{"formula": "AgInSn intermetallic", "sg": "No. 156", "xc": "PET-OMat-S (machine-learned potential)", "remark": "doubtful: it relaxed to a cell whose proportions differ from the given one's by over 8%", "energy of formation [eV per atom]": 0.03}